Compound; Case; Theory; Remark; Result
free-standing rutile (P42/mnm) SnO2(110) slab with 6 cation layers; 2×1 cell, bare, doped with 2 In for Sn and 1 O vacancy per 43 Å² cell, dopants in the outermost cation layer; one-shot HSE06 on r²SCAN+rVV10 orbitals and geometries; not checked against measurements; solution energy (taking up bixbyite In2O3 and giving off rutile SnO2) -0.039 eV per In
free-standing rutile (P42/mnm) TiO2(110) slab with 6 cation layers; 2×1 cell, bare, doped with 2 In for Ti and 1 O vacancy per 38 Å² cell, dopants in the outermost cation layer; r²SCAN on r²SCAN+rVV10 geometries; not checked against measurements; "solution energy (taking up bixbyite In2O3 and giving off rutile TiO2) 0.892 eV per In; doping-induced change in the vacuum level difference (dopant-side surface minus opposite surface) -0.47 eV"
vacuum-separated Hf0.5Zr0.5O2 (101) slab containing 6 cation planes and constructed from the tetragonal structure (space group P42/nmc); indexed on a 3.6 × 3.6 × 5.2 Å cell, Hf and Zr in alternate planes, bare, doped with 2 In for Hf and 1 O vacancy per 45 Å² cell, dopants in the second cation layer; r²SCAN on r²SCAN+rVV10 geometries; "not checked against measurements; the doped film is only metastable"; "E_sol per In (bixbyite In2O3 → monoclinic HfO2) 0.093 eV per In; doping-induced change in the vacuum level difference (dopant-side surface minus opposite surface) -0.96 eV"